r2SCAN+rVV10 predicts that hexagonal gallium monosulfide (GaS) (space group P-6m2) has an average phonon frequency of the Ga atoms of 177 cm⁻¹ and an average phonon frequency of the S atoms of 267 cm⁻¹.
r2SCAN+U predicts that tetragonal CoMnTeO6 (space group P42nm) has a mean phonon frequency of 401 cm⁻¹, a ΘD from the first moment of the phonon DOS of 768 K, a largest gap in the phonon spectrum of 36 cm⁻¹, a phonon zero-point energy EZP of 74.5 meV/atom and a gravimetric heat capacity at constant volume (298 K) of 0.483 J/g·K.
r2SCAN gives orthorhombic LaAuOS (space group Cmme) an average phonon frequency of the La atoms of 129 cm⁻¹, an average phonon frequency of the Au atoms of 81 cm⁻¹, an average phonon frequency of the O atoms of 359 cm⁻¹ and an average phonon frequency of the S atoms of 232 cm⁻¹.
r2SCAN gives chalcopyrite BeSiP2 an average phonon frequency of the Be atoms of 511 cm⁻¹, an average phonon frequency of the Si atoms of 369 cm⁻¹ and an average phonon frequency of the P atoms of 324 cm⁻¹.
r2SCAN+rVV10 predicts that orthorhombic ZnSnSbP (space group I212121) has an average phonon frequency of the Zn atoms of 143 cm⁻¹, an average phonon frequency of the Sn atoms of 131 cm⁻¹, an average phonon frequency of the Sb atoms of 129 cm⁻¹ and an average phonon frequency of the P atoms of 273 cm⁻¹.
r2SCAN+rVV10 predicts that BI3 (space group P63/m) has an average phonon frequency of the B atoms of 546 cm⁻¹ and an average phonon frequency of the I atoms of 76 cm⁻¹.
r2SCAN gives monoclinic Li2Ag3PuO6 (space group C2/m) an average phonon frequency of the Li atoms of 336 cm⁻¹, an average phonon frequency of the Ag atoms of 112 cm⁻¹, an average phonon frequency of the Pu atoms of 166 cm⁻¹ and an average phonon frequency of the O atoms of 394 cm⁻¹.
r2SCAN+rVV10 predicts that triclinic PdTi2S6 (space group P-1) has an average phonon frequency of the Pd atoms of 146 cm⁻¹, an average phonon frequency of the Ti atoms of 250 cm⁻¹ and an average phonon frequency of the S atoms of 262 cm⁻¹.